Simulation summary

At the DFT (r2SCAN) level, an ordered alloy with Al substituting for 1 of 16 Mo atoms in molybdenum (Mo) in Im$\bar{3}$m, cubic (neutral Mo$_{15}$Al supercell, space group Pm-3m, uniaxial tension along [100], transverse stresses relaxed) shows a distance between the Mo-Mo neighbours that the load stretches most (at 12.5% tensile strain) of 3.604 Å, a distance between the Mo-Mo neighbours that the load stretches most (at 13.6% tensile strain) of 3.641 Å, a distance between the Mo-Mo neighbours that the load stretches most (at 15% tensile strain) of 3.696 Å and a distance between the Mo-Mo neighbours that the load stretches most (at 17.5% tensile strain) of 3.758 Å.